Task: estimate the r²SCAN+rVV10 result for a B atom occupying a Sb lattice site in ordered AlSb0.75As0.25 (space group #215) (ordered alloy).
Answer: unpaired-spin count for q = -1 1, unpaired-spin count for q = -2 0.0 and B local moment for q = -1 (PAW sphere) 0.19 μ_B

Q: What does DFT (r2SCAN) give for a Ru atom occupying an In lattice site in ordered In0.5Al0.5P (space group #115) (remark: the spin is unsure)?
A: The unpaired-spin count for q = +1 is 0.0, the unpaired-spin count for q = 0 is 1 and the Ru local moment for q = 0 (PAW sphere) is 0.57 μ_B.

Q: What does DFT (r2SCAN) give for a B atom occupying a N lattice site in tantalum(V) nitride (space group #63) (4c site, 4-fold coordinated by tantalum, average site–Ta distance 2.14 Å) (remark: a lower state may be missing)?
A: The unpaired-spin count for q = +4 is 0.0.

Q: What does DFT (r2SCAN) give for a Ga atom occupying a Si lattice site in zircon-type ZrSiO4?
A: The unpaired-spin count for q = 0 is 1 and the unpaired-spin count for q = -1 is 0.0.

Q: What does DFT (r2SCAN) give for a Fe atom occupying a Zn lattice site in ordered Mg0.25Zn0.75Se (space group #215) (ordered alloy)?
A: The unpaired-spin count for q = +1 is 5, the unpaired-spin count for q = 0 is 4, the Fe local moment for q = +1 (PAW sphere) is 3.74 μ_B and the Fe local moment for q = 0 (PAW sphere) is 3.45 μ_B.

Task: estimate the r²SCAN+rVV10 result for an Au atom occupying a Ge lattice site in alpha-germanium selenide.
Answer: unpaired-spin count for q = 0 1, unpaired-spin count for q = -1 0.0, unpaired-spin count for q = -3 0.0 and Au local moment for q = 0 (PAW sphere) 0.13 μ_B

Task: estimate the r²SCAN+rVV10 result for interstitial Mn in Ge4Se3S (space group P-1) (an ordered alloy) (remark: a lower state may be missing).
Answer: unpaired-spin count for q = +2 5, unpaired-spin count for q = +1 4, unpaired-spin count for q = 0 3, Mn local moment for q = +2 (PAW sphere) 4.22 μ_B, Mn local moment for q = +1 (PAW sphere) 3.82 μ_B and Mn local moment for q = 0 (PAW sphere) 3.68 μ_B